DFT-PBEsol gives carbon-site nitrogen (N$_\text{C}$) in a sheet of CNb$_2$S$_2$ (14.3% N) a WF of 5.59 eV.
PBE+D3 gives BGaInP$_3$ (space group P3m1, trigonal) (remark: doubtful: the gap is so narrow that the bands may be inverted) a direction-averaged hole mass m$_h$ (harmonic mean) of 0.199 m_e.
DFT-PBEsol predicts that a (110) slab of gallium phosphide (GaP) (about 10 Å thick, with Sb for the outermost P) has an average nearest-neighbor distance of 2.371 Å, a vertical height h between the lowest and highest atoms of 8.885 Å and a substituent–host nearest-neighbor distance in the film of 2.541 Å.
vdW-DF-C09 predicts that CdPbTe$_2$ (space group R$\bar{3}$m, rhombohedral) has a density of states within about 0.4 eV of the Fermi energy of 0.141 states/eV per atom.